amorphous SiO2 with 4.1 OH per nm², F atom (in a molecule with no bond to the surface; bonded to C; one of 6 alike) of intact adsorbed hexafluoroacetylacetone (enol), coverage 0.69 per nm² / r2SCAN ΔSCF on r2SCAN+rVV10 geometries (remark: not checked against measurements; one small patch, and a learned potential made the glass; the surface is metastable, as it has a lower form) / core-level F 1s binding-energy shift relative to F bonded to C in gaseous Hhfac, a mean over 6 such atoms -0.53 eV / initial-state part of the F 1s shift (relative to F bonded to C in gaseous Hhfac, a mean over 6 such atoms) -0.05 eV / final-state (screening) part of the F 1s shift (relative to F bonded to C in gaseous Hhfac, a mean over 6 such atoms) -0.48 eV
Cl-terminated Si0.5Ge0.5(100)-(2×1) (one Cl per dimer atom), F atom (bonded to Si of the surface; one of 3 alike) of reacted ClF3 (split into Cl (on Si) and 3 × F (on Si)), surface coverage 0.82 nm⁻² / r2SCAN ΔSCF on r2SCAN+rVV10 geometries (remark: not checked against measurements; one random arrangement of the alloy; other products may be lower) / F 1s chemical shift referenced to gas-phase ClF3, mean of 3 F bonded to Cl -1.26 eV / F 1s CLS, initial-state component, relative to F bonded to Cl in ClF3(g), 3-atom mean -0.11 eV / CLS_FS of F 1s with respect to F bonded to Cl in gaseous ClF3, a mean over 3 such atoms -1.15 eV
HfO2(001) (monoclinic, clean surface), F atom (bonded to Si) of intact adsorbed SiF4, surface coverage 0.95 nm⁻² / r2SCAN ΔSCF on r2SCAN+rVV10 geometries (remark: not checked against measurements; the surface is metastable, as it has a lower form; at best metastable, as a reacted form is lower; a bond of the surface opens) / F 1s binding energy shift relative to F bonded to Si in gas-phase SiF4 -1.76 eV / ΔBE_initial(F 1s) vs. F bonded to Si in SiF4(g) -0.41 eV / final-state effect on the F 1s core-electron binding energy shift from F bonded to Si in gaseous SiF4 -1.35 eV
clean (100) facet of the cubic polymorph of TaN (distorted structure), F atom (bonded to C, and to Ta of the surface) of intact adsorbed CHF3, surface coverage 0.65 nm⁻² / r2SCAN ΔSCF on r2SCAN+rVV10 geometries (remark: not checked against measurements; the thin slab distorts; the surface is metastable, as it has a lower form; the slab is probably too thin, so it may be 0.4 eV off) / BE(F 1s) + Φ(adsorbate-free surface) − BE(F 1s, F bonded to C in CHF3 gas) -1.99 eV / F 1s BE shift, initial-state part (adsorbate-free surface WF added, reference: F bonded to C in gas-phase CHF3) 0.99 eV / F 1s BE shift due to final-state effects, referenced to F bound to C in CHF3 vapor (WF of the adsorbate-free surface added to the BE) -2.98 eV
dimerized Si(100) (2×1) with a monolayer of F, one on each dimer atom, F atom (bonded to Si of the surface; one of 3 alike) of reacted ClF3 (split into Cl (on Si) and 3 × F (on Si)), surface coverage 0.85 nm⁻² / HSE06 ΔSCF on r2SCAN+rVV10 geometries (remark: not checked against measurements; other products may be lower) / F 1s chemical shift referenced to gas-phase ClF3, mean of 3 F bonded to Cl -0.82 eV
clean (101) face of TiO2 in the anatase structure, F atom (bonded to B; one of 2 alike) of intact adsorbed BF3, surface coverage 0.86 nm⁻² / HSE06 ΔSCF on r2SCAN+rVV10 geometries (remark: not checked against measurements) / F 1s binding energy shift relative to F bonded to B in gas-phase BF3 -3.89 eV
AlN (0001) face with adsorbed fluorine (F/top-layer Al atomic ratio = 0.75), F atom (bonded to W; F-W 1.83 Å) of intact adsorbed WF6, surface coverage 1.00 nm⁻² / PBEsol ΔSCF on r2SCAN+rVV10 geometries (remark: not checked against measurements; the slab has an unscreened polarization field; a bond of the surface opens; less sure, as electrons probably drifted into a level that the hole pulls down) / F 1s binding energy shift relative to F bonded to W in gas-phase WF6 -0.60 eV
bare NiSi(010), in the setting Pnma, whose b is the shortest axis, F atom (bonded to Ta; F-Ta 1.84 Å) of intact adsorbed TaF5, coverage 0.89 per nm² / r2SCAN ΔSCF on r2SCAN+rVV10 geometries (remark: not checked against measurements; the thin slab distorts; the surface is metastable, as it has a lower form; partly dissociated, with a bond stretched by over 18%; at best metastable, as a reacted form is lower) / ΔE_B(F 1s) + Φ(adsorbate-free surface), relative to the average over 5 F bonded to Ta in gaseous TaF5 -2.71 eV / initial-state part of the F 1s shift (relative to F bonded to Ta in gaseous TaF5, a mean over 5 such atoms, after adding the adsorbate-free surface's work function) -0.04 eV / final-state (screening) part of the F 1s shift (relative to F bonded to Ta in gaseous TaF5, a mean over 5 such atoms, after adding the adsorbate-free surface's work function) -2.67 eV
α-Al2O3, F incorporated on the O sublattice neighboring Ca incorporated on the Al sublattice (F_O–Ca_Al), charge -2, atom: F with 2 Al at 1.79 to 2.02 Å, 1 Ca at 2.18 Å and 4 O at 2.19 to 2.33 Å, part of the defect / r2SCAN ΔSCF (remark: such values missed their lab check, which had only other elements) / F 1s core-level binding energy shift relative to substitutional F on the O site in charge state +1 -4.31 eV / initial-state contribution to the F 1s core-level shift relative to substitutional F on the O site in charge state +1 -4.24 eV / core-hole screening contribution to the F 1s binding-energy shift with respect to substitutional F_O with charge +1 -0.07 eV